Simulation summary

Compound & Space group & Method & Result \\
\hline
W₃Ag & Cmmm & DFT (PBEsol) & density of states within about 0.2 eV of the Fermi level 0.611 states/eV per atom; mean Fermi velocity 5.413 10⁵ m/s \\
LaNiSb & P6₃/mmc & r2SCAN meta-GGA & density of states within about 0.2 eV of the Fermi level 0.425 states/eV per atom \\